Computed values

## α-cristobalite SiO2(101) with 4.9 NH2 per nm², band of the bend of NH bonded to Hf and Si (one mode per cell) at the reacting site after the step N-H* + Hf(NEtMe)4 → N-Hf(NEtMe)3* + HNEtMe, 1.6 nm² cell
GGA-PBEsol results
remark: such values missed their lab check in r2SCAN+rVV10; one of several forms of this termination; the product may have lower forms
ω_harm: 1010 cm^-1

## Si(100)-(2×1), with one H on each dimer atom, band of the Si-C stretch of CH2 bonded to C and Si (mixed with the skeletal bend at Si bonded to C, two Cl and Si; one mode per cell) at the reacting site after the step Si-H* + Si(nPr)Cl3 → Si-Si(nPr)Cl2* + HCl, 1.2 nm² cell
rev-vdW-DF2 results
remark: the product may have lower forms
ω_harm: 718 cm^-1